DFT results

* adsorbed AlH2Cl on Al-terminated NiAl(100): optB88-vdW//rev-vdW-DF2 (remark: the same calculation in rev-vdW-DF2 missed its lab check) adsorption energy ΔE_ads (exothermic negative) -2.64 eV, formation energy referenced to solid Al and gas-phase HCl and H2 -3.03 eV
* aqueous etch step in which HF and H3O⁺ together break the Si-O bond of the Ga-silicate cluster Si(OH)3-OGa(OH)2(H2O), 3 further explicit waters, etchant at 1 mol/L, its parts already together, associative path: r2SCAN-D4/SMD//B3LYP-D4 (remark: this method missed its lab check; includes the metal's uptake of water; the metal may hold too few waters; forms with a further bridge, which can be much lower, were left out) relative Gibbs energy of intermediate 3 (adduct, 25 °C, separated reactants = 0) -20.9 kJ/mol, Gibbs free energy of the fourth transition state (H transfer) relative to the separated reactants at 25 °C -14.0 kJ/mol, free energy of the adduct INT4 relative to the isolated reactants at 25 °C -41.6 kJ/mol, free-energy difference at 25 °C (fifth transition state, with Si–O cleavage, minus separated reactants) -15.3 kJ/mol, G_rel of the product complex (25 °C, reference: infinitely separated reactants) -46.5 kJ/mol
* α-quartz silicon dioxide, Li-C pair (Li_i–C_O), net spin 1 μB at charge 0 and 0 μB at charge -1: r2SCAN meta-GGA (remark: from an extrapolated curve; such barriers missed their lab check, and real ones can be far lower) hole capture barrier Eb (classical, CCD, initial charge state q = -1) 1.59 eV
* pristine Ta(110), ordered monolayer of the phosphonic acid C7H9O3P (R-PO(OH)2 → RPO3H* + ½ H2, R = benzyl), 3.72 molecules per nm², 2 per cell: rev-vdW-DF2 (remark: this kind of calculation missed its lab check; such tilts were far too large) tail tilt ⟨θ⟩ from the surface normal 51.5 deg
* clean (2×2) adatom-reconstructed Si(111) surface, with rest atoms, after uptake of 5.2 I atoms/nm², reaction 1/2 I2(g) → I(surface), 1.53 nm² cell: r2SCAN+rVV10 (remark: this method missed its lab check on metals; a rebuilt layer, which a real surface needn't reach) mean ΔE_rxn from zero up to this coverage -1.96 eV, incremental reaction energy, averaged from 3.9 per nm² up to this coverage -1.73 eV
* monoclinic hafnium dioxide (space group P21/c), S-Ca pair (S_O–Ca_Hf), in its lowest form at each charge: HSE06 hybrid DFT (remark: not checked against measurements) Ω_rel at q = 0 16.0 Å³, formation energy sensitivity to equibiaxial tensile strain in the (001) plane for the defect with charge 0, ∂E_form/∂ε -333 meV/%, ∂E_form/∂ε for [100] uniaxial loading with free lateral relaxation, tensile strain positive, charge 0 -211 meV/%
* Zn on Si's site near the interface of amorphous SiO2 on amorphous InGaZnO4 (model 2), 1.6 Å into the amorphous SiO2 from interface 2, at a site bonded to 4 O, Fermi level at the VBM of amorphous InGaZnO4, against hcp Zn and Si: HISS (remark: one site in one model; includes a wider rearrangement of the stack; a hybrid's energy for a metal is a doubtful reference; not checked against measurements) defect formation energy in charge state -1 9.51 eV
* TiSi2O6 in non-crystalline form, one NO molecule, at one cell's bottleneck, in a ring of 3 Ti, 3 Si and 6 O atoms, centred 2.16 Å from the nearest atom of the undisturbed glass, closest contact N to O 2.32 Å, at the transition state: r2SCAN+rVV10 (remark: a learned potential made the glass; the search can miss sites where the gas takes an electron or reacts) net molecular charge (Bader) -0.06 e, fraction of the free-molecule spin retained on the molecule 0.91, intramolecular bond distance 1.165 Å, maximum host-atom displacement 0.43 Å, host strain energy 0.44 eV
* HfF4(100) surface with one added formula unit of HfF4, reaction Hf* + F* + CH3OH(g) → Hf(OCH3)* + HF(g) at the added Hf atom (originally bonded to 6 F), 1.52 nm² cell: HSE06-D3(BJ)//r2SCAN+rVV10 (remark: not checked against measurements) reaction energy of the ligand uptake step 0.11 eV
* pre-reactive complex for gas-phase ligand exchange between InH2Cl and AlH3 to form InH3 and AlH2Cl, singlet: ωB97X-D3(BJ) entropy relative to the separated reactants at 298 K and 1 bar -140.4 J/(mol K), additional inter-reactant In–Al bond distance 2.72 Å, Mayer bond order (MBO) of the additional In–Al bond linking the reactants 0.34, additional inter-reactant H–Al bond distance 1.75 Å, Mayer bond order (MBO) of the additional H–Al bond linking the reactants 0.53, Σq_Hirshfeld (atoms of reactant 1) 0.04 e
* clean (100) surface of germanium with p(2×2) ordering of buckled dimers, Hf atom (in C6H18HfN3; bonded to 2 N and 2 H, and to 2 Ge of the surface) of the adsorbed product of the step Hf(NMe2)3* → Hf(NMe2)2* + NMe2* (earlier: Hf(NMe2)4 dissociates at its bond to NMe2), coverage 0.78 per nm²: PBEsol ΔSCF on r2SCAN+rVV10 geometries (remark: its lab check passed, but had no case like this; its calibration, in a metal, may not carry over; the product may have lower forms; less sure, as electrons probably drifted into a level that the hole pulls down; less sure for a transition metal in a compound) Hf 4f7/2 core-level binding energy (CLBE, from the surface's pre-adsorption vacuum level, aligned to one measured peak) 20.50 eV
* short-circuited Pt(111)/Hf0.5Zr0.5O2(111)/Pt(111) capacitor with the film in the ferroelectric Pca2_1 phase, 6 cation planes thick, ordered alloy, fcc Pt strained to fit the film, abrupt single-domain model, polarization counted from cubic fluorite, with 1/2 O removed for each outermost cation at its top interface, polarized toward the top interface, at the interface that the polarization points away from: r2SCAN+rVV10 (remark: not checked against measurements; an electrode reconstructed) O(film)–Pt(electrode) contacts per unit interface area 6.6 per nm², length of the shortest contact between oxygen in the film and platinum in the electrode 2.02 Å, average contact length d_avg from oxygen in the film to platinum in the electrode 2.12 Å, Hf(film)–Pt(electrode) contacts per unit interface area 13.3 per nm², length of the shortest contact between hafnium in the film and platinum in the electrode 3.05 Å, average contact length d_avg from hafnium in the film to platinum in the electrode 3.45 Å
* hydroxylated α-Al2O3(1-102), with 4.1 terminal OH and 4.1 bridging OH per nm², recoil ejection of Al(OH) from the surface, kick along the outward normal to the group Al(OH) as a whole, which has 5 Al-O bonds to the surface and whose Al lies 2.26 Å below the highest atom, 1.22 nm² cell at 0 K, one trajectory after a recoil of 20.88 eV: r2SCAN molecular dynamics backward pull on the Al(OH) unit 53.32 fs into the trajectory 2.04 eV/Å, backward pull on the Al(OH) unit 65.32 fs into the trajectory 1.65 eV/Å, backward pull on the Al(OH) unit 80.32 fs into the trajectory 0.81 eV/Å, backward pull on the Al(OH) unit 95.32 fs into the trajectory 0.40 eV/Å
* Ni2Al3 (space group P-3m1), substitutional Ta on the Ni site: PBEsol on r2SCAN geometries (remark: not checked against measurements; may not be converged with the cell's size) defect formation energy of dissolved Ta, chemical potentials fixed by bulk Ta and bulk Ni 4.03 eV
* amorphous phase of In-Ga-Zn-O with 10:1:1 cation stoichiometry, O atom (bonded to 3 In at 2.05 to 2.12 Å), defect-free, quenched sample 5: r2SCAN meta-GGA (remark: such values missed their lab check; a learned potential made the glass) C_Q(¹⁷O) 4.29 MHz, quadrupolar asymmetry parameter ηQ 0.65
* Al2Sc (space group Fd-3m), freestanding nanowire (growth direction [110], diameter 0.8 nm), 15 atoms per repeat, as Al10Sc5, 300 K, current along the wire, by projection on atomic spheres: r2SCAN meta-GGA (remark: magnetic here, unlike the bulk, perhaps spuriously; very sensitive to the Fermi level) fraction of the ballistic conductance carried by undercoordinated atoms 99.0 %